Computed values

Crystal	Symmetry	System	Functional	two-signed S(900 K) [μV K⁻¹]
Ge2TeSe	R3m	temperature: 900, bands: hse06, doping: 19	Boltzmann transport in two models of scattering (r2SCAN's bands fitted to HSE06's, with spin-orbit coupling)	0.0